Computed values

With ωB97M-V//r2SCAN+rVV10, we obtain for an inhibitor layer of trichloro(propyl)silane (bound by Si(nPr)Cl3 + H* → SiC3H7Cl2* + HCl) on amorphous HfO2 with 6.7 OH per nm² (1.19 nm² cell) (remark: r2SCAN+rVV10 missed its lab check on layers' densities and losses; one patch of a glass that a learned potential made) a reaction energy per added molecule (from 0 to 0.8 per nm²) of -1.11 eV, a reaction energy per added molecule (from 0.8 to 1.7 per nm²) of -0.96 eV, a reaction energy per added molecule (from 1.7 to 2.5 per nm²) of -0.67 eV and a reaction energy per added molecule (from 2.5 to 3.3 per nm²) of -0.25 eV.

With harmonic transition-state theory on RPBE//rev-vdW-DF2, we obtain for the reaction CCH2CHC* → CCHCHC* + H* on Ir(111) a log10 of the forward rate constant in s⁻¹ (200 °C) of 4.5, a log10 of the forward rate constant in s⁻¹ (300 °C) of 6.0, a log10 of the forward rate constant in s⁻¹ (400 °C) of 7.0 and a log10 of the backward rate constant in s⁻¹ (300 °C, per site at unit coverages) of 4.6.

With DFT-LDA, we obtain for polar orthorhombic (Pca21) ZrO2 with Nd on 6.25% of the cation sites and compensating vacancies on 1.56% of the O sites (stress-free, one quasi-random Zr30Nd2O63 cell, single domain, axis 1 the long one and 3 along the polarization as counted from fluorite) (remark: not checked against measurements) a piezoelectric constant d33 of -4.2 pm/V, a piezoelectric constant d31 of 0.2 pm/V, a piezoelectric constant d32 of -3.4 pm/V, a piezoelectric constant d15 of -1.7 pm/V, a piezoelectric constant d24 of 9.5 pm/V and a piezoelectric constant d33,f of a clamped film (along c) of -5.34 pm/V.

With r2SCAN+rVV10, we obtain for the reaction O-H* + MoCl5 → O-MoCl4* + HCl at a full inhibitor layer of benzotriazole (bound by benzotriazole + OH* → C6H4N3* + H2O; 2.1 per nm²) on amorphous SiO2 with 4.1 OH per nm² (1.45 nm² cell) (remark: not checked against measurements; one patch of a glass that a learned potential made; the slab has a lower form) a transition-state energy (relative to the separated reactants) of -0.03 eV, an activation barrier (from the adsorbed state) of 0.94 eV, a shift of the transition-state energy by the inhibitor (inhibited less uninhibited surface, each at its best site) of 0.39 eV, a reaction energy (from the separated reactants to the adsorbed products) of -0.25 eV and a reaction energy (from the separated reactants to the separated products) of -0.23 eV.

Calculations on a Ga dangling bond (backed by three N) with added Cl near the interface of Al2O3 on Al0.25Ga0.75N(0001) (0.8 Å into the Al0.25Ga0.75N from interface 1, the Ga face, (0001), of Al0.25Ga0.75N against Al2O3) with HSE06 hybrid DFT (remark: one site in one model; this method missed its lab check) yield an isotropic Cl-35 hyperfine coupling of the atom with the most spin (charge state +1) of 65.4 MHz.

Calculations on SiH4 on a GaN(0001) slab with OH on three out of four top Ga atoms and H2O on the others (molecular adsorbate, areal density 0.95 nm⁻²) with r2SCAN+rVV10 (remark: the slab has an unscreened polarization field; the surface is metastable, as it has a lower form; at best metastable, as a reacted form is lower in r2SCAN+rVV10) yield a deformation energy of the surface of 0.00 eV, a deformation energy of the adsorbate of 0.00 eV, an interaction energy of the deformed adsorbate and surface of -0.21 eV, a nonlocal dispersion term of the adsorption energy of -0.12 eV, a zero-point energy change on adsorption of 0.04 eV and a highest harmonic wavenumber of the adsorbate of 2251 cm-1.

With ωB97M-V//ωB97X-D3(BJ), we obtain for the gas-phase dissociation C2H3Cl⁺ → CHCl + CH2⁺ (parent molecule: chloroethylene) (remark: not checked against measurements; a ground state's spin is unsure) a dissociation energy at 0 K of 7.55 eV.

Calculations on an isolated neutral Mo–Hg atom pair (lowest electronic state found, positive when Hg carries the partial positive charge) with scalar-relativistic r2SCAN yield a dipole moment (2.6 Å apart) of -0.16 D and a dipole moment (2.8 Å apart) of -0.13 D.

With r2SCAN+rVV10, we obtain for the reaction Y* + Al(CH3)3(g) → [1 Al in Y's place]* + Y(CH3)3(g) at a top Y atom (originally bonded to 5 O) on (111)-oriented bixbyite Y2O3 with a clean surface (surface unit cell of 1.94 nm²) (remark: not checked against measurements) a reaction energy of the conversion of 3.50 eV.

Calculations on a free-standing 1.04 nm diameter [110] nanowire of Au [Fm-3m] (14 atoms per repeat, 300 K, current along the wire) with PBEsol + non-self-consistent spin-orbit coupling on rescaled r2SCAN geometries (remark: not checked against measurements) yield a ballistic conductance (Fermi level shifted by -0.2 eV) of 10.6 G₀, a ballistic conductance (Fermi level shifted by -0.1 eV) of 11.0 G₀, a ballistic conductance (Fermi level shifted by +0.1 eV) of 11.7 G₀ and a ballistic conductance (Fermi level shifted by +0.2 eV) of 11.3 G₀.

Calculations on the reaction Ge-S + H2O → Ge-OH + H-S of one molecule with one Ge-S bond in non-crystalline GeS2 (attack on Ge bonded to 4 S, cleaving one typical 2.23 Å bond to S that bridges 2 Ge at 109°) with r2SCAN+rVV10 (remark: a learned potential made the glass; other bonds change too) yield a zero-point correction to the energy of the molecule beside the bond before it reacts (relative to the free gas and the empty glass) of 0.09 eV.

Calculations on the reaction Ru(tmm)(CO)3 → C7H5O3Ru* + H* (by C-H scission; Ru(tmm)(CO)3 = tricarbonyl(trimethylenemethane)ruthenium) at a full inhibitor layer of acetic acid (bound by AcOH → C2H3O2* + ½ H2; 7.4 per nm²) on W(110) (clean surface) (1.48 nm² surface unit cell, gas-phase pressure of 10 Pa) with transition-state theory on r2SCAN+rVV10 (remark: not checked against measurements; from a constrained structure, not a true saddle; the final products' energy is unknown; the inhibitors move aside, over an unknown barrier; with estimated vibrations) yield a log10 of the net rate per site in s⁻¹, ignoring competing reactions (150 °C) of -57.3, a log10 of the net rate per site in s⁻¹, ignoring competing reactions (250 °C) of -47.0 and a log10 of the net rate per site in s⁻¹, ignoring competing reactions (350 °C) of -40.0.

Calculations on direct dissociation of CH* to adsorbed C and adsorbed H over Ni(111) with harmonic transition-state theory on optB88-vdW//rev-vdW-DF2 (remark: the same calculation in rev-vdW-DF2 missed its lab check on barriers) yield a log10 of the forward rate constant in s⁻¹ (200 °C) of 0.1, a log10 of the forward rate constant in s⁻¹ (300 °C) of 2.5, a log10 of the forward rate constant in s⁻¹ (400 °C) of 4.1 and a log10 of the backward rate constant in s⁻¹ (300 °C, per site at unit coverages) of 6.1.

With HSE06 hybrid DFT, we obtain for V_O near the a-HfO2/a-In3GaZn2O8 interface (site in the amorphous HfO2 film, 2.0 Å off interface 1, bonds to 2 hafnium and 1 zinc) (remark: one site in one model; the carrier is trapped on other atoms nearby) a net spin moment (charge state +1) of 1 μB, a shortest distance across the vacancy, Zn-Hf (charge state +1) of 3.54 Å and a largest Hirshfeld spin of one atom, on In (charge state +1) of 0.33 μB.

Calculations on intact adsorbed BCl3 on bare NiAl(110) (coverage 1.08 per nm²) with r2SCAN on r2SCAN+rVV10 geometries yield a work function with the adsorbate of 5.13 eV.

With PBE0-D3(BJ)//ωB97X-D3(BJ), we obtain for the gas-phase ion-pair formation e⁻ + SiMe3I → SiMe2I⁺ + CH3⁻ + e⁻ (remark: not checked against measurements) a thermochemical threshold energy at 0 K of 10.47 eV.

Calculations on the gas-phase reaction BH2N(C(CH3)(NCH(CH3)2))(CH(CH3)2) → CH3CH(CH3)NC(CH3)NC(CH3)CH3 + BH3 with rev-vdW-DF2//PBE0-D3(BJ) (remark: not checked against measurements) yield a reaction enthalpy at 298 K of 237.8 kJ/mol.

With PBE0-D3(BJ) on r2SCAN+rVV10 geometries, we obtain for the reaction Si-F + H2O → Si-OH + HF of one molecule with one Si-F bond in fluorine-doped silicate glass (SiOF) with 7 at% F (Si36F8O68 supercell) (one representative site, reacting bond 1.58 Å, attacked Si coordinated by F (1.58 Å) and 3 O (1.60, 1.61, 1.61 Å), leaving F by 1 Si) (remark: not checked against measurements; the glass is a bond-switching model) an energy of the molecule beside the bond before it reacts (relative to the free gas and the empty glass) of 0.06 eV.

With scalar-relativistic MP2, we obtain for an isolated neutral Se–Pd atom pair (lowest state found, impact parameter b = 0, vs. Ecm) (remark: not checked against measurements) a distance of closest approach (at 1 eV) of 1.750 Å, a distance of closest approach (at 3 eV) of 1.681 Å, a distance of closest approach (at 10 eV) of 1.539 Å, a distance of closest approach (at 30 eV) of 1.350 Å, a distance of closest approach (at 100 eV) of 1.112 Å and a distance of closest approach (at 300 eV) of 0.887 Å.

Calculations on the 12 Ga atoms in amorphous InGaZnO_x (In/Ga/Zn molar ratio 3/1/2) (pristine, quenched model 3) with r2SCAN meta-GGA (remark: not checked against measurements; a learned potential made the glass) yield a standard deviation over atoms of the initial-state Ga 1s shift of 0.21 eV, a lowest initial-state Ga 1s binding-energy shift (relative to their mean) of -0.39 eV and a highest initial-state Ga 1s binding-energy shift (relative to their mean) of 0.34 eV.

Calculations on the reaction O-H* + MoOF4 → O-MoOF3* + HF on Cu2O(100) with 5.6 bridging OH/nm² (model of native copper oxide) (1.43 nm² surface unit cell) with HSE06-D3(BJ)//r2SCAN+rVV10 (remark: not checked against measurements; its electronic state is in doubt) yield a reaction energy (from the separated reactants to the adsorbed products) of -1.25 eV, a reaction energy (from the separated reactants to the separated products) of -0.79 eV and a desorption energy of the gaseous product of 0.46 eV.

Calculations on NH3/Si0.5Ge0.5(100) with OH bonded to the dimer Si and H bonded to the dimer Ge, alternating from side to side along the row (molecular adsorbate, areal density 0.82 nm⁻²) with RPA+rSE@PBEsol//r2SCAN+rVV10 (remark: not checked against measurements; one random arrangement of the alloy) yield an adsorption energy (negative if bound) of -0.68 eV.

With LAK + a wind-force scattering model, we obtain for the vacancy-mediated Lu self-diffusion jump in LuAl3 [#221] (d = 4.16 Å, Δ(x, y, z) = (1, 0, 0) in fractional coordinates) (remark: the same calculation in r2SCAN missed its lab check; another atom leaves its site on the way; its sign is often wrong in transition metals) an electron-wind coefficient K, the wind's effective charge times the resistivity (negative if pushed along the electron flow) (current along the jump) of -208 μΩ cm.

Calculations on the reaction CH3CNC* → CH2CNC* + H* on Ru(0001) with rev-vdW-DF2 yield a C-H distance in the transition state (breaking bond) of 1.57 Å, a magnitude of the transition state's imaginary frequency (rigid slab) of 891 cm-1, a net Bader charge on the adsorbate in the transition state of -0.91 e and a zero-point correction to the forward barrier of -0.13 eV.